DFT results

HSEsol run on LiMgTe2Tl (space group I-4m2, no. 119) finished: theoretical minimum vertical gap between the valence and conduction bands = 2.61 eV, crystal density = 5.65 g/cm³, E_compound − E_competing phases = 32 meV atom⁻¹